Computed values

Formula	Space group	Method	Reflectivity for light of wavelength 450 nm [%]	Reflectivity for light of wavelength 550 nm [%]	Reflectivity for light of wavelength 633 nm [%]	Reflectivity for light of wavelength 650 nm [%]
Sc2AgAl2	P4/mbm, tetragonal	r²SCAN	53	52	48	48
La4Ag2N	I4/mmm, tetragonal	r²SCAN	45	50	56	56
Pd6GeSb2	P-62m, hexagonal	r²SCAN	51	60	62	61
Pd5InP	P4/mmm	r²SCAN	59	63	61	62